Simulation summary

Calculations on the band of the Si-O stretch of OH bonded to Hf and Si (mixed with the torsion of OH bonded to Si; 2 modes per cell) at the reacting site before the step Hf-O-H* + TiCl4 → Hf-O-TiCl3* + HCl (earlier: HfCl4 binds at O-H and loses Cl as HCl, then H2O replaces the grafted group's Cl with OH, releasing HCl (three times)) on OH-terminated α-cristobalite SiO2(101) with 4.9 single Si-OH groups per nm² (simulation cell of 1.6 nm²) with rev-vdW-DF2 yield an average length of the stretching bonds of 1.682 Å. Calculations on one impact of a neutral 50 eV Ar atom on initially bare Si(100), with buckled dimers (p(2×2)), after adding 13.5 F per nm² (incident at 55° from the normal, on a line that passes 1.98 Å from F 1.0 Å above the top and 0.81 Å from F 0.9 Å above the top, slab at 0 K, depths below the host's highest atom, negative above it) with r2SCAN molecular dynamics (remark: one trajectory, not a mean) yield an E_kin,slab(t = 26.2 fs) of 0.57 eV, an E_kin,slab(t = 30.9 fs) of 6.94 eV, an E_kin,slab(t = 44.8 fs) of 18.89 eV, an E_kin,slab(t = 72.6 fs) of 24.73 eV, an E_kin,slab(t = 92.5 fs) of 19.39 eV and an E_kin,slab(t = 122.6 fs) of 12.27 eV. With r2SCAN, we obtain for a Si vacancy with 2 N in place of 2 C beside it near the interface of SiO2 on the polar faces of 4H-SiC (depth 3.2 Å in the 4H-SiC, SiO2 on Si-face (0001), interface 1) (remark: one site in one model; not checked against measurements) a passivation reaction energy (negative if exothermic) exchanging atoms with N2 molecules and graphite (Fermi level at mid-gap of 4H-SiC) of -6.18 eV. With HSE06, we obtain for Nb on Al's site in alpha-Al2O3 (R-3c) (charge -1, spin 3/2, about C3 symmetry, nucleus: O with 3 Al at 1.79 to 1.93 Å and 1 Nb at 2.11 Å, 2.11 Å from the atom with the most spin, mean of 3 alike) a smallest-magnitude principal value of the ¹⁷O hyperfine tensor of -1.27 MHz, a ¹⁷O principal hyperfine coupling constant (middle by magnitude) of -2.64 MHz, a largest-magnitude principal value of the ¹⁷O hyperfine tensor of 3.25 MHz and a core correction A_1c to the ¹⁷O Fermi-contact hyperfine coupling of 1.61 MHz. With r2SCAN on HSE06 geometries, we obtain for N on O's site next to Nb on Zr's site in monoclinic ZrO2 (P21/c) (charge -1, spin 1/2, on the O site with 4 Zr at a mean 2.21 Å, about C1 symmetry, nucleus: Nb with 6 O at 2.03 to 2.28 Å and 1 N at 2.04 Å, part of the defect and with the most spin) (remark: transition-metal guests' couplings missed their lab check; the orbital term is left out, and may be large; in a test radical the isotropic part was over 25% off the all-electron value) a dipolar ⁹³Nb hyperfine coupling T (A∥ = A_iso + 2T) of -82.3 MHz. Calculations on a lithium dopant on a titanium site in TiB2 (titanium diboride) (P6/mmm, #191) (rich limits from the elemental reference phases or the onset of spontaneous vacancy formation, neglecting secondary compound phases) with optB86b-vdW on r2SCAN geometries (remark: not checked against measurements; may not be converged with the cell's size) yield a dissolution energy of Li from bulk Li (Ti-rich) of 3.13 eV and a dissolution energy of Li from bulk Li (B-rich) of -0.16 eV. Calculations on Fe on Zr's site in ZrC (Fm-3m) with PBEsol on r2SCAN geometries (remark: not checked against measurements) yield a Fe impurity formation energy, referenced to bulk Fe and bulk Zr of 5.00 eV. Calculations on Si-H bond cleavage in Si(SiH3)3-H (Si cluster model) by aqueous F⁻ (no further explicit waters, etchant at 1 mol/L, associative path) with ωB97M-V/SMD//B3LYP-D4 (remark: this method missed its lab check; rough, as its top isn't a saddle; with so few waters the barrier may be far off) yield a ΔG‡ at 25 °C (maximum rise in G from the reactants or any prior minimum) of 96.6 kJ mol⁻¹, a log10 of the per-bond transition state theory rate in s⁻¹ at 25 °C in 1 M etchant of -4.1 and an Eyring log(k_2/M⁻¹ s⁻¹) per bond at 25 °C and infinite dilution of 0.3. With PBEsol on HSE06 geometries, we obtain for Zr on Al's site in wurtzite AlN (P63mc) (charge 0, spin 1/2, about Cs symmetry, nucleus: Zr with 5 N at 2.06 to 2.74 Å, part of the defect and with the most spin) (remark: hardly checked against measurements for such a metal; the orbital term is left out, and may be large; the isotropic part lacks core polarization) an axial hyperfine parameter b of ⁹¹Zr (defined by A∥ = a + 2b) of 17.5 MHz. Calculations on Mo(acac)3* → Mo(CH3C(O)CC(CH3)O)(acac)2* + H* on Mo(110) with 9.1 H nm⁻² preadsorbed (1.75 nm² cell, acac: acetylacetonate) with RPBE//rev-vdW-DF2 yield an E_TS − E_IS, with the adsorbed reactant as initial state of 0.67 eV, an E_TS relative to the gas-phase reactant of 0.06 eV and a change in transition-state energy from the clean surface, with both energies relative to the gas of 1.42 eV. Calculations on the reaction Ir(hfac)(CO)2(g) + 5/2 CH3OH(g) → Ir(s) + 5/2 CHCF(g) + 2 CO2(g) + 5/2 HCHO(g) + 7/2 HF(g) (hfac: hexafluoroacetylacetonate) with optB88-vdW//rev-vdW-DF2 (remark: this method missed its lab check, putting depositions too far uphill) yield an electronic contribution to the reaction energy of 7.53 eV, a Gibbs free energy change at 200 °C for gaseous reactants and products each at 1 bar of 1.80 eV, a Gibbs free energy change at 300 °C for gaseous reactants and products each at 1 bar of 0.73 eV and a Gibbs free energy change at 400 °C for gaseous reactants and products each at 1 bar of -0.33 eV. With r2SCAN-D4//ωB97X-D3(BJ), we obtain for the gas-phase protolysis NbH3Cp2 + N2H4 → NbH3(NH2NH)Cp + CpH (remark: the same calculation in ωB97M-V missed its lab check on transition metals' reaction enthalpies) a H(products) − H(reactants) at 298 K of 99.2 kJ mol⁻¹. With PBEsol (partly with r2SCAN force constants) + T-matrix and Boltzmann transport, we obtain for a germanium dopant on a zinc site in ZnInGaO4 (IGZO) (R3m, #160) (ordered host, 1×10²⁰ defects per cm³ in charge state +2, excluding free-carrier scattering) (remark: the same calculation in r2SCAN missed its lab check on dopants that give free carriers; the real, disordered material conducts heat much less well) an average defect scattering rate of 1.5 THz phonons from mass contrast alone of 0.0083 ns⁻¹. Calculations on a titanium dopant on an iridium site in IrO2 (iridium(IV) oxide) (P4_2/mnm, #136) with RPBE on r2SCAN geometries (remark: not checked against measurements) yield a Ti impurity formation energy, referenced to bulk Ti and bulk Ir of -6.35 eV. With ωB97M-V//ωB97X-D3(BJ), we obtain for the gas-phase dissociative electron attachment e⁻ + Zr(NMe2)3(OSiH3) → Zr(NMe2)3⁻ + SiH3O (remark: not checked against measurements) a thermochemical threshold E_th(0 K) of 5.79 eV. With r2SCAN on HSE06 geometries, we obtain for a complex of a scandium dopant on a magnesium site and a scandium dopant on a magnesium site in rock salt magnesium monoxide (charge +1, spin 1/2, about D2h symmetry, nucleus: O with 6 Mg at 2.09 to 2.10 Å, 4.71 Å from the atom with the most spin, mean of 2 alike) an eQV_zz/h at the ¹⁷O nucleus of 0.31 MHz and a N↑ − N↓ in the atom's Voronoi cell of 0.002 electrons. Calculations on a complex of a lithium dopant on a gallium site and a phosphorus dopant on a nitrogen site in wurtzite gallium mononitride (P6_3mc, #186) (charge +1, spin 1/2, about C1 symmetry, nucleus: Ga with 3 N at 1.88 to 1.90 Å, 2.94 Å from the atom with the most spin) with HSE06 (remark: this charge is never the stable one; the isotropic part lacks core polarization) yield an A_iso(⁶⁹Ga) of -6.13 MHz and a dipolar hyperfine coupling T(⁶⁹Ga) (A∥ = A_iso + 2T) of 7.11 MHz. With optB88-vdW on rev-vdW-DF2 geometries, we obtain for an ordered monolayer of the carboxylic acid C8H8O2 (R-COOH → RCOO* + ½ H2, R = benzyl) on bare Ag(111) (3.47 molecules per nm², 1 per cell) (remark: this kind of calculation missed its lab check; such changes were mostly too negative; noisy by about 0.05 eV) a work-function modification Δϕ due to the coating of -0.20 eV. With LAK on r2SCAN geometries, we obtain for a Zn atom (bonded to 4 O; 3.91 Å from the defect) at an O vacancy (charge +2; the missing O was bonded to 1 In and 2 Zn; nearest metals Zn at 1.9 Å, Zn at 2.2 Å, Zn at 2.6 Å, In at 3.0 Å and In at 3.4 Å) in amorphous mixed oxide of indium, gallium and zinc in the atomic proportions 1:1:4 (remark: such values missed their lab check; a learned potential made the glass; the sign means little, as η is near 1) a C_Q (e²qQ/h) of ⁶⁷Zn of -19.5 MHz. With RPBE on rescaled r2SCAN geometries, we obtain for interstitial phosphorus diffusion in NbSi2 (niobium disilicide) (P6_222, #180) (along the migration path, P displaces a host Si atom and occupies its site) (remark: not checked against measurements) an E_m along [001] (no ZPE) of 0.65 eV and a ZPE-corrected migration barrier in the [001] direction (ZPE from r2SCAN) of 0.63 eV. Calculations on an O atom (bonded to 3 In; to 3 In and 1 Ga without the defect; 2.92 Å from the defect) at interstitial H (charge -1; as a hydroxyl; nearest metals Ga at 2.5 Å, In at 2.7 Å, In at 2.8 Å, In at 3.0 Å and In at 3.1 Å) in indium gallium oxide (amorphous, 2 In per 1 Ga) with LAK on r2SCAN geometries (remark: such values missed their lab check; a learned potential made the glass; it may ionize in a larger cell; metals trap two of the electrons, and in HSE06 such forms are almost never as stable as charge +1; includes a lasting rearrangement of the glass) yield a ¹⁷O quadrupole coupling constant (C_Q) of 3.64 MHz. With PBEsol on r2SCAN geometries, we obtain for interstitial Na at the inversion domain boundary of the type IDB* on (10-10) in InN (P63mc) (charge +1) (remark: not checked against measurements) a minimum segregation energy over the fault sites (E_seg < 0 when bound) of -0.651 eV. Calculations on an In atom (neighbours O at 2.05, 2.07, 2.13, 2.16 and 2.17 Å; nearest metal Ga at 3.07 Å) in amorphous In-Ga-Zn oxide (In:Ga:Zn = 1:3:6) (defect-free, quenched sample 8) with r2SCAN (remark: not checked against measurements; a learned potential made the glass) yield an initial-state In 1s core-level binding energy shift relative to the In average in the defect-free film of -0.31 eV. With r2SCAN+rVV10, we obtain for a surface Hf atom (bonded to 6 O, and to O of the adsorbate; 2.0 Å below the adsorbate-free surface's top heavy atom) beside adsorbed atomic O on hydroxylated m-HfO2(-111) termination (per nm²: 2.3 terminal OH, 2.3 μ-OH, 2.3 H2O) (coverage 0.76 × 10¹⁴ cm⁻²) a shortest Hf–O bond of 2.01 Å, a length of the longest hafnium–oxygen bond of 2.28 Å and a hafnium–oxygen bond distance to the adsorbate of 2.12 Å.